DFT results

We ran r2SCAN ΔSCF on an O atom (bonded to 4 Hf at 2.07 to 2.33 Å; 4.1 Å into the monoclinic HfO2(010) from the electrode's outer plane) in a stack of monoclinic HfO2(010) between Pt(111) electrodes (remark: atoms' shifts narrowly missed their lab check; one small model of the interface; the shift's zero is unsure by a few tenths of an eV) and found that its core-level shift (CLS) of O 1s from its mean binding energy in (010)-oriented monoclinic HfO$_2$ between 3 and 5.5 Å from the metal is 0.29 eV.
When polar o-phase ZrO$_2$ with Ce replacing 6.25% of the cations plane by plane, in adjacent cation planes normal to its b axis (zero stress, Zr$_{30}$Ce$_2$O$_{64}$ supercell, homogeneous switching via Pbcm with O atoms crossing the cation planes) is calculated with r2SCAN+rVV10, the mean anion displacement between the two polarization states, relative to the cations is 0.716 Å and the mean effective charge of an anion over its switching displacement is -2.03 e.
When SiHF$_2$* dissociation to SiHF* + F* at the (111) surface of iridium is calculated with harmonic transition-state theory on rev-vdW-DF2 (remark: this method missed its lab check on barriers), the lg(k$_{fwd}$/s⁻¹) at 200 °C is -1.0, the lg(k$_{fwd}$/s⁻¹) at 300 °C is 1.3, the lg(k$_{fwd}$/s⁻¹) at 400 °C is 2.9 and the log10 of the reverse rate coefficient in s⁻¹ per surface site at 300 °C, for unit coverages of the reacting species is 10.2.
We ran r2SCAN+rVV10 on the band of the symmetric C-H stretch of CH3 bonded to Si (3 modes per cell) at the reacting site after the step O-H* + SiMe3(NMe2) → O-SiMe3* + HNMe2 on hydroxylated m-HfO$_2$($\bar{1}$11) surface (OH coverage: 2.3 nm⁻² terminal, 2.3 nm⁻² bridging) (cell covering 1.3 square nanometres) (remark: the product may have lower forms) and found that its average interatomic distance in the bonds that stretch is 1.096 Å and its longitudinal interatomic force constant (Cartesian IFC) of the bond is 29.7 eV/Å².